DFT results

Formula  System  Theory  Remark  E_b ((In_Hf-Si_Hf)^-3 formed from In_Hf^-1 + Si_Hf^-2, energy cost of separating the pair) [eV]
monoclinic hafnia  indium-silicon pair (In_Hf–Si_Hf)  DFT (r2SCAN)  some electrons of In_Hf–Si_Hf(-3) may be the host's own; some electrons of Si_Hf(-2) may be the host's own  -0.12